{"compound": "SrMgGe3(001)", "space_group": "Cmcm", "system": "slab thickness = 6.1 Å", "method": "DFT-HSE06", "calculated band gap E_g [eV]": 0.0}
{"compound": "CaMg6Zn6(10-11)", "space_group": "P6/mmm", "system": "slab thickness = 8.4 Å", "method": "DFT-HSE06", "calculated band gap E_g [eV]": 0.0}
{"compound": "Zr3S2Se4", "space_group": "C2/m", "system": "sheet, 3 layers", "method": "HSE06+D3(BJ)", "calculated band gap E_g [eV]": 1.2}
{"compound": "Co6Ge2Si", "space_group": "P-62m", "method": "DFT-HSE06", "remark": "doubtful: the cell isn't fully relaxed", "calculated band gap E_g [eV]": 0.0}
{"compound": "K3NiO2", "space_group": "P42/mnm", "method": "DFT-HSE06", "calculated band gap E_g [eV]": 2.7}
{"compound": "BaPdIn(001)", "space_group": "P213", "system": "slab thickness = 10.7 Å", "method": "DFT-r2SCAN", "calculated band gap E_g [eV]": 0.0}
{"compound": "BaAgSi", "space_group": "P63/mmc", "system": "(11-20) surface, 6.6 Å film", "method": "DFT-HSE06", "calculated band gap E_g [eV]": 0.0}
{"compound": "YScAlInN4", "space_group": "P2/m", "method": "DFT-r2SCAN", "calculated band gap E_g [eV]": 1.9}
{"compound": "Ti5Cu2Ni", "space_group": "I4/mmm", "method": "r²SCAN+rVV10", "calculated band gap E_g [eV]": 0.0}
{"compound": "Au4CuGa", "system": "(010)-oriented film, ~11 Å thick ({001} of the parent tetragonal lattice), outermost Au replaced by Pt", "method": "SOGGA", "calculated band gap E_g [eV]": 0.0}
{"compound": "Hf3Si", "space_group": "Pm-3m", "method": "DFT-HSE06", "calculated band gap E_g [eV]": 0.0}
{"compound": "Au2LiPO4", "space_group": "I-4", "method": "DFT-HSE06", "remark": "doubtful", "calculated band gap E_g [eV]": 1.0}
{"compound": "InGaAl4N2P4", "space_group": "Cm", "method": "DFT-HSE06", "calculated band gap E_g [eV]": 1.5}
{"compound": "Pb2CdSTe2(10-10)", "space_group": "P-3m1", "system": "slab thickness = 11.3 Å", "method": "HISS+SOC", "calculated band gap E_g [eV]": 0.9}
{"compound": "cobalt diselenide", "system": "(001)-oriented film, thickness ≈ 10 Å, S substituted for the outermost Se", "method": "DFT-HSE06", "calculated band gap E_g [eV]": 0.0}
{"compound": "Ca4H2F2BrCl3", "space_group": "Fmm2", "method": "HSE06+D3(BJ)", "calculated band gap E_g [eV]": 5.5}
{"compound": "TaTiAl2", "space_group": "P4/mmm", "method": "DFT-HSE06", "calculated band gap E_g [eV]": 0.0}
{"compound": "LaCoPb2Si", "space_group": "Fmm2", "method": "DFT-HSE06", "calculated band gap E_g [eV]": 0.0}
{"compound": "Ca2NiCuSn4", "space_group": "Amm2", "system": "(010) surface, 6.5 Å film", "method": "DFT-r2SCAN", "calculated band gap E_g [eV]": 0.0}
{"compound": "RuNi", "space_group": "P3m1", "system": "(11-20) surface, 5.3 Å film", "method": "DFT-r2SCAN", "calculated band gap E_g [eV]": 0.0}
{"compound": "AgCd2GaTe4", "space_group": "Pm", "method": "LDA+U", "calculated band gap E_g [eV]": 0.0}
{"compound": "ordered HfSe1.2Te0.8", "space_group": "Cm", "system": "nanosheet, 2 monolayers", "method": "DFT (LDA)", "calculated band gap E_g [eV]": 0.0}
{"compound": "FeCu2Pt2Pd4", "space_group": "Imm2", "method": "DFT-r2SCAN", "calculated band gap E_g [eV]": 0.0}
{"compound": "NiCu3Ag3Zn", "space_group": "Amm2", "method": "DFT-HSE06", "calculated band gap E_g [eV]": 0.0}